We ran HSEsol on ZrCoGe(1 0 0) surface (Pnma, orthorhombic) (t_film = 13.0 Å) and found that its N(E) within ~0.2 eV of EF is 0.470 states/eV per atom. We ran DFT-r2SCAN on FeCoNi3(0 0 1) surface (Cmcm, orthorhombic) (t_film = 3.5 Å) and found that its calculated electronic band gap is 0.00 eV.